Compound  Symmetry  Method  Result
Au₈Ti  No. 139  HSE  density of states within about 0.4 eV of the Fermi level 0.494 states/eV per atom
TiTaZr₂O₈  No. 21  GGA-PBEsol  density of states within about 0.4 eV of the Fermi level 0.415 states/eV per atom; spin polarisation near the Fermi level 43.80 %; largest spin moment on one atom 0.460 μB